First-principles data

Task: estimate the r²SCAN+rVV10 result for the reaction OH(surface) + 1/2 F2(g) → F(surface) + 1/2 O2(g) + 1/2 H2(g) on partially F-exchanged GaN(10-10) (1.0 OH per nm² replaced by F), originally with one OH on each top Ga and one H on each top N (lateral cell area of 0.99 nm²) (remark: not checked against measurements).
Answer: average reaction energy from zero to this coverage -0.59 eV